Simulation summary

Task: estimate the r2SCAN+U result for MnInTaO6 in P42nm.
Answer: formation energy -2.37 eV per atom

Q: What does r²SCAN give for tetragonal Zr2TiZnN in #123?
A: The absorption cross section per particle volume (C_abs/V) for a small sphere immersed in water, 400 to 700 nm is 13 μm²/μm³ and the absorption cross section per particle volume (C_abs/V) for a small sphere immersed in water, 700 to 1350 nm is 4.8 μm²/μm³.